Computed values

orthorhombic AgPdCa (Imma); HSE12; average volume per atom: 20.7 A^3/atom
tetragonal MoYO4 (I41/amd); MS0; net magnetization: 0.17 μ_B/atom
monoclinic ZrHf2ScN4 (P2/m), point defect V_Zr^{×}, 32 atoms per supercell, pure elements as reference; optB88-vdW (remark: doubtful: it includes the strain energy of another functional's geometry); defect formation energy: 2.82 eV
orthorhombic InGaAs2 (Pmc21); HSE06; average volume per atom: 25.6 A^3/atom